Calculated properties

Crystal & Symmetry & Case & Theory & Remark & Result \\
\hline
O vacancy near the interface of amorphous Al$_{2}$O$_{3}$ on cubic bixbyite In$_{2}$O$_{3}$(001) & - & at a depth of 2.5 Å inside the bixbyite In$_{2}$O$_{3}$, measured from interface 2, with 4 In nearest neighbours & HSE06 & one site in one model; one charge is only metastable; this method missed its lab check & trap energy E$_{T}$ − E$_{V}$ for the +1/0 transition, with respect to the a-Al$_{2}$O$_{3}$ valence band 2.36 eV; trap level (+1/0) below E$_{C}$ of a-Al$_{2}$O$_{3}$ 3.08 eV \\
Si–O bond cleavage in Si(OH)$_{2}$F-OSiH$_{3}$ (a cluster model of SiO$_{2}$) by HF$_{2}$⁻ in aqueous solution & - & explicit solvation by 2 further H2O, 1 mol dm⁻³ etchant, by an associative mechanism & ωB97M-V/C-PCM//B3LYP-D4 & this method missed its lab check; rough, as its top isn't a saddle & activation free energy at 25 °C (largest rise from the reactants or any earlier minimum) 29.3 kJ mol⁻¹; log10(k$_{Eyring}$/s⁻¹) per bond at 25 °C with 1 mol/L etchant 7.7 \\
antipolar orthorhombic (Pbca) HfO2 with uncompensated vacancies on 3.12% of the O sites & - & clamped to the polar phase's (111) plane at 0% biaxial strain, in its own lowest orientation, Hf32O62 cell & LDA & not checked against measurements & shortest lattice parameter of the pseudocubic cell 4.957 Å; intermediate pseudo-cubic cell parameter 4.979 Å; longest edge of the pseudocubic cell 5.180 Å \\
N$_{2}$O(a) → NO(a) + N(a) on the Mo(110) surface with a preadsorbed oxygen density of 10.7 atoms/nm² & - & supercell area of 1.12 nm² & optB88-vdW//rev-vdW-DF2 & the same calculation in rev-vdW-DF2 missed its lab check on clean surfaces' barriers; the layer rearranges into a higher form than its reference, and a lower one may exist; an adsorbed state may be short-lived; it may split as it lands; the layer has a lower arrangement that the search missed; the barrier may be far too high, as the path may not begin at the reactant's lowest pose; the barrier may be far too high, as the top wasn't joined to the reactant; no saddle, as the path falls straight to the products & maximum energy along the proposed reaction path, relative to the adsorbed reactant 0.62 eV \\
the aqueous oxidation of the Cd-S bond of Cd(OH)(H2O)2-SH (a cluster model of CdS) by Br2 & - & 3 further explicit waters, etchant at 1 mol/L, multistep oxidation & PBE0-D3(BJ)/SMD//B3LYP-D4 & this method missed its lab check; includes the metal's uptake of water; the metal may hold too few waters & Gibbs energy of the fourth transition state relative to the separated reactants (Cd-O forms and Cd-S breaks, 25 °C) -123.8 kJ/mol; ΔG of the product complex vs. separated reactants (25 °C) -161.8 kJ mol⁻¹ \\
cubic diamond (C) & - & Cu$_{\mathrm{i}}$ center, defect charge -2, spin moment 1 μ$_{B}$, 1×10²⁰ defects per cm³, phonon-electron scattering not included & r²SCAN + T-matrix and Boltzmann transport & this method missed its lab check on dopants that give free carriers; leaves out scattering by the defect's spin or reorientation & lattice thermal conductivity κ$_{L}$ at 200 K 520 W m-1 K-1; lattice thermal conductivity κ$_{L}$ at 400 K 307 W m-1 K-1; lattice thermal conductivity κ$_{L}$ at 600 K 289 W m-1 K-1 \\
amorphous Ga-Zn-O with Ga:Zn = 1:2 & - & Zn atom (bonded to 4 O; 2.86 Å from the defect) at interstitial H (charge +1; as a hydroxyl; nearest metals Ga at 2.2 Å, Ga at 2.4 Å, Zn at 2.5 Å, Zn at 2.7 Å and Zn at 2.9 Å) & r2SCAN & such values missed their lab check; a learned potential made the glass & QCC C_Q for Zn-67 -27.8 MHz; asymmetry parameter η of the electric field gradient tensor 0.27 \\
cubic RuAl & Pm$\bar{3}$m & Mn_Al + O_i defect complex, CsCl structure type, 108 lattice sites, pair separation 4.50 Å, no common host nearest neighbours, O with 2 Al and 3 Ru nearest neighbours & RPBE on rescaled r²SCAN geometries & not checked against measurements; the lone Mn would take another site where the host is poor in Ru & binding energy of the complex (positive if association is favoured) 0.026 eV \\
aqueous Si-H hydrolysis of the SiGe model cluster SiH(GeH$_{3}$)(OH)-H by H2O & - & competing direct path, no adduct formed, not the lowest path found, 3 extra explicit waters, pure water & PBE0-D3(BJ)/SMD//B3LYP-D4 & this method missed its lab check & activation free energy at 25 °C (largest rise from the reactants or any earlier minimum) 96.7 kJ mol⁻¹ \\
gas-phase CoCl$_{2}$ + HN(CH$_{3}$)$_{2}$ ⟶ Co(N(CH$_{3}$)$_{2}$)Cl + HCl & - & - & collision-limit rate theory on ωB97M-V//ωB97X-D3(BJ) & this method missed its lab check on rates; no saddle was found, and the real rate may be far lower; the pair may be trapped as a complex & upper bound on log10(k$_{∞}$/cm³ molecule⁻¹ s⁻¹) at 100 °C -21.3; upper bound on log10(k$_{∞}$/cm³ molecule⁻¹ s⁻¹) at 200 °C -18.7; upper bound on log10(k$_{∞}$/cm³ molecule⁻¹ s⁻¹) at 300 °C -16.9; upper bound on log10(k$_{∞}$/cm³ molecule⁻¹ s⁻¹) at 400 °C -15.7 \\
amorphous In-Ga oxide (In:Ga = 2:1) & - & In atom (with a share of the trapped electrons; neighbours O at 2.10, 2.24 and 2.28 Å; nearest metal Ga at 2.63 Å; 2.55 Å from the defect) at interstitial H (charge -1; as a hydroxyl; nearest metals In at 2.6 Å, In at 2.6 Å, In at 2.6 Å, Ga at 2.8 Å and In at 2.9 Å) & r2SCAN & a learned potential made the glass; it may ionize in a larger cell; metals trap two of the electrons, and in HSE06 such forms are almost never as stable as charge +1 & Δn$_{s}$ in the atomic sphere relative to the same atom without the defect 0.24 \\
a-InGaZnO$_{4}$ obtained at a quenching rate of 3 K ps⁻¹ & - & O atom (neighbours In at 2.06 Å (which has 5 O), Zn at 2.07 Å (5 O), In at 2.19 Å (6 O), In at 2.55 Å (6 O)), quenched structure 6, no defects, broadening of 1 eV, energy axis shifted so the ZnO peak matches experiment & LAK with a full core hole on r²SCAN geometries & such values missed their lab check; a learned potential made the glass & O K-edge absorption onset at a cross section of 0.25 Mb 531.41 eV; spectral centroid E$_{c}$ of the oxygen K-edge absorption in the range 528 to 548 eV 538.21 eV; position of the 1st of 4 absorption peaks at the O K edge 534.2 eV; energy of the 2nd of 4 maxima in the oxygen K-edge X-ray absorption spectrum 536.7 eV; position of the 3rd of 4 oxygen K-edge X-ray absorption peaks 543.0 eV; O K-edge NEXAFS peak position (4th of 4) 544.8 eV \\
Ru(0001) surface with a 1/4 ML p(2×2) oxygen adlayer in hcp hollow sites & - & surface Ru atom (bonded to 9 Ru, and to O of the adsorbate; 1.2 Å below the adsorbate-free surface's top heavy atom) beside intact adsorbed SOCl2, coverage = 0.99/nm2 & r²SCAN on r²SCAN+rVV10 geometries & at best metastable, as a reacted form is lower & initial-state Bader charge of Ru (no core hole) 0.14 e; Bader atomic charge q(Ru) in the core-hole final state, hole charge counted -0.15 e \\
amorphous In-Zn-O with In:Zn = 1:3 & - & Zn atom (bonded to 4 O at 1.90 to 2.05 Å) (the higher in coupling of 2 such), defect-free, melt-quenched sample 6 & r²SCAN with semicore states & such values missed their lab check; a learned potential made the glass & QCC C_Q for Zn-67 21.9 MHz \\
reaction Zr(CH3)CpCl2* → ZrCpCl2* + CH3* on Al-terminated D023-ZrAl3(110) & - & - & harmonic transition-state theory on rev-vdW-DF2 & this method missed its lab check on barriers & log10 k$_{fwd}$ (s⁻¹) at 200 °C 12.2; log10 k$_{fwd}$ (s⁻¹) at 300 °C 12.3; log10 k$_{fwd}$ (s⁻¹) at 400 °C 12.4; log10 of the reverse rate coefficient in s⁻¹ per surface site at 300 °C, for unit coverages of the reacting species 6.8 \\
clean GaN(10$\bar{1}$0) & - & surface Ga atom (bonded to 3 N, and to F of the adsorbate; 0.2 Å above the adsorbate-free surface's top heavy atom; one of 3 alike) beside reacted NF3 (split into N2 (with N from the slab, on Ga) and 3 × F (on Ga)), coverage = 1.01/nm2 & r²SCAN ΔSCF on r²SCAN+rVV10 geometries & its lab check passed, but had no case like this; other products may be lower & binding energy offset of the gallium 2p3/2 photoemission peak from the substrate's own peak 0.83 eV; Ga 2p3/2 BE shift from the substrate line (initial-state part only) 0.28 eV; core-hole screening contribution to the Ga 2p3/2 BE shift relative to the substrate signal 0.55 eV \\
gaseous Si(OH)3 & - & name: trihydroxosilicon & binary-encounter-Bethe (BEB) theory on G0W0 levels//ωB97X-D3(BJ) & not checked against measurements & 10 eV total electron ionisation (EI) cross-section 0.152 Å²; 12 eV total electron ionisation (EI) cross-section 0.340 Å²; 15 eV total electron ionisation (EI) cross-section 1.00 Å²; 20 eV total electron ionisation (EI) cross-section 2.69 Å²; 30 eV total electron ionisation (EI) cross-section 5.40 Å²; 50 eV total electron ionisation (EI) cross-section 7.94 Å² \\
cubic Ta & Im$\bar{3}$m & antimony replacing tantalum at the pure edge (1/2)⟨111⟩ dislocation, b = 1/2⟨111⟩, line direction ⟨112⟩, slip plane (110), defect spacing of 8.0 Å along the line & PBEsol & the same calculation in r2SCAN missed its lab check & dislocation binding energy E$_{b}$ (E$_{b}$ > 0 means attraction) 0.27 eV \\
one germanium atom adsorbed on a 1T-phase PtSe$_{2}$ monolayer & - & - & r²SCAN+rVV10 & not checked against measurements & adatom adsorption energy E$_{ads}$ (gas-phase atom as zero, negative if bound) -2.315 eV \\
thermal ALD of CoSi2 on Co/Si-terminated CoSi2(110) from Co(tmeda)Cl2, then Si3H8 & - & doses: 10 Pa for 2 s then 100 Pa for 10 s, with 5 s purges, tmeda: tetramethylethylenediamine & a mean-field microkinetic model on optB88-vdW//rev-vdW-DF2 (worse than guessing on published processes) & this model missed its lab check; growth from the precursor alone may be false; the model has no sink for the precursor's carbon, so any that stays limits growth; some by-products' volatility is assumed; saturation is unsure, as dense layers rebuild the surface; a dose's limit may be the assumed depth at some temperatures & lower limit of the ALD temperature window (scanned from 50 to 400 °C) 325 °C \\
zincblende GaP & F$\bar{4}$3m & nearest-neighbor O$_{\mathrm{P}}$–Si$_{\mathrm{Ga}}$ pair, charge 0, atom: Si with 1 O at 1.62 Å and 3 P at 2.26 to 2.37 Å, part of the defect & HSE06 ΔSCF on r²SCAN geometries & such values missed their lab check; one k-point can split like atoms by about 0.3 eV; the frozen core may make Si's shifts 10 to 20% too large & Si 2p core-level shift with respect to Si_Ga in the +1 charge state -0.13 eV \\
cubic BN & F$\bar{4}$3m & Pt$_{\mathrm{i}}$ center & r²SCAN with HSE06 band edges & a lower state may be missing; the guest may have taken a host atom's site; not converged with the cell's size; spin-orbit coupling matters here, and is left out; less sure for a partly filled d or f shell; an unsure finite-size correction; the host's gap may be too narrow & (2+/+) charge transition level above the VBM 1.75 eV; (2+/+) charge transition level below the CBM 4.04 eV \\
GaMe3 adsorbed on bare NiO(100) & - & coverage 0.73 per nm², intact & r²SCAN+rVV10 & no Hubbard U & shortest Ga-Ni bond length between adsorbate and surface 2.69 Å; shortest C-Ni bond length between adsorbate and surface 2.40 Å; shortest Ga-O bond length between adsorbate and surface 2.02 Å; maximum change in Ga–C bond length upon adsorption 0.079 Å; maximum change in C–H bond length upon adsorption 0.013 Å \\
surface reaction CHCC* → CCC* + H* over θ-CuAl$_{2}$(101) (Al/Cu termination) & - & - & r²SCAN+rVV10//rev-vdW-DF2 & the same calculation in rev-vdW-DF2 missed its lab check; the surface itself rearranges & energy barrier for the surface reaction from the adsorbed initial state 1.69 eV \\
amorphous mixed oxide of indium, gallium and zinc in the atomic proportions 3:1:1 & - & O atom (bonded to 3 In at 2.06 to 2.08 Å), defect-free, melt-quenched sample 5 & r²SCAN with semicore states & such values missed their lab check; a learned potential made the glass & nuclear quadrupole coupling constant C_Q of ¹⁷O 3.13 MHz \\
hexagonal La2O3 & P-3m1 & Al on La's site next to a vacancy of O, charge +2, on the O site with 6 La at 2.73 Å and the O site with 4 La at 2.37 to 2.45 Å & r2SCAN & - & Bader effective charge of an individual O atom at a distance of 1.5 Å from the defect center -1.39 e; Bader effective charge of an individual La atom at a distance of 2.0 Å from the defect center 2.10 e; Bader effective charge of an individual La atom at a distance of 2.3 Å from the defect center 2.10 e; Bader effective charge of an individual O atom at a distance of 2.4 Å from the defect center -1.53 e; Bader effective charge of an individual La atom at a distance of 2.9 Å from the defect center 2.06 e; Bader effective charge of an individual O atom at a distance of 3.2 Å from the defect center -1.53 e \\
N-on-O substitutional defect near the amorphous Al$_{2}$O$_{3}$/amorphous InGaZn$_{4}$O$_{7}$ heterointerface & - & interface 1, depth 6.4 Å into a-InGaZn$_{4}$O$_{7}$, CN(Ga) = 1, CN(In) = 1, CN(Zn) = 2 & r2SCAN & one site in one model; includes a wider rearrangement of the stack; the same calculation in HSE06 missed its lab check & effective U for charge state +1 0.24 eV; effective U for charge state 0 -0.57 eV \\
Ge(111) surface with each outermost Ge atom capped by one H atom & - & Si atom (in C3H9Si; bonded to 3 C, and to Ge of the surface) of the adsorbed product of the step Ge-H* + SiMe3(NMe2) → Ge-SiMe3* + HNMe2, coverage = 0.80/nm2 & HSE06 ΔSCF on r²SCAN+rVV10 geometries & its lab check passed, but had no case like this; the product may have lower forms & Si 2p3/2 core-level binding energy (CLBE, from the surface's pre-adsorption vacuum level, aligned to one measured peak) 104.56 eV \\
EtOH adsorbed on GaAs(100)-(2×2), ending in As-S pairs & - & coverage 0.78 per nm², intact & r²SCAN+rVV10 & not checked against measurements & energy of adsorption, negative when adsorption is favorable -0.61 eV \\
Si-centred dangling bond with O₂Si back-bonds near the interface of SiO$_{2}$ grown on Si(110) & - & 1.4 Å into the amorphous SiO2 from interface 1, total charge 0, reaction: Si• + HF → Si-F + H & HISS & one path at one site in one model; not checked against measurements & reaction energy ΔE$_{r}$ with non-interacting reactants and non-interacting products -0.74 eV \\
amorphous Ga$_{2}$O$_{3}$ (a-Ga$_{2}$O$_{3}$) & - & Ga atom (neighbours O at 1.84, 1.88, 1.92 and 1.99 Å; nearest metal Ga at 2.72 Å; 1.82 Å from the defect) at an O vacancy with one H 2.5 Å away (charge 0; as H on metal; the missing O was bonded to 3 Ga; the metals nearest to the vacant site are Ga at 1.8 Å, Ga at 1.8 Å, Ga at 2.5 Å, Ga at 3.1 Å and Ga at 3.4 Å) & r2SCAN & a learned potential made the glass; this form is never the stable one in HSE06 & site-projected s spin magnetisation (PAW sphere) 0.019 electrons; atomic p spin population (PAW sphere) 0.026 electrons; local d spin magnetization in the PAW sphere 0.011 electrons \\
(101) surface of α-cristobalite SiO$_{2}$ with a single-silanol density of 4.9 nm⁻² & - & C atom (in C7H9MgO3; bonded to H and 2 C; C-C 1.37 to 1.44 Å) of the adsorbed product of the step O-Mg(EtCp)* + O3 → O-Mg(EtCpO3)* (earlier: Mg(EtCp)2 binds at O-H and loses EtCp as EtCpH), coverage = 0.61/nm2 & HSE06 ΔSCF on r²SCAN+rVV10 geometries & its lab check passed, but had no case like this; the product may have lower forms & C 1s core-level binding energy (CLBE, from the surface's pre-adsorption vacuum level, aligned to one measured peak) 290.18 eV \\